Simulation summary

clean Cu$_2$O(111) slab, C atom (in C13H17HfO; bonded to 3 C and Hf; one of 2 alike) of reacted Hf(MeCp)2Me(OMe) (split into C13H17HfO (on O) and CH3 (on Cu)), surface coverage 0.81 nm⁻²
functional: r2SCAN ΔSCF on r2SCAN+rVV10 geometries
remark: not checked against measurements; another termination may be more stable; the surface is metastable, as it has a lower form; includes a rearrangement of the slab; other products may be lower
initial-state part of the C 1s shift (relative to C bonded to 3 C and Hf in gaseous Hf(MeCp)2Me(OMe)): 1.33 eV

TiSi$_2$(001) (Strukturbericht C54, clean surface), C atom (bonded to 4 C) of intact adsorbed dicobalt hexacarbonyl tert-butylacetylene, surface coverage 0.64 nm⁻²
functional: r2SCAN ΔSCF on r2SCAN+rVV10 geometries
remark: not checked against measurements; the thin slab distorts; the surface is metastable, as it has a lower form; partly dissociated, with a bond stretched by over 18%
initial-state part of the C 1s shift (relative to C bonded to 4 C in gaseous CCTBA, after adding the adsorbate-free surface's work function): -0.77 eV

bare Cu(111), C atom (bonded to 3 H and C) of intact adsorbed HNEtMe, coverage 1.14 per nm²
functional: r2SCAN ΔSCF on r2SCAN+rVV10 geometries
remark: not checked against measurements
initial-state part of the C 1s shift (relative to C bonded to 3 H and C in gaseous HNEtMe, after adding the adsorbate-free surface's work function): 1.35 eV

bare W(110) surface, C atom (bonded to 3 H and C; one of 4 alike) of intact adsorbed SiH3(NiPr2), surface coverage 0.88 nm⁻²
functional: r2SCAN ΔSCF on r2SCAN+rVV10 geometries
remark: not checked against measurements; partly dissociated, with a bond stretched by over 18%; at best metastable, as a reacted form is lower
C 1s XPS shift, initial-state part (ref. C bonded to 3 H and 1 C in SiH$_3$(NiPr$_2$) gas, Φ of adsorbate-free surface added): 0.78 eV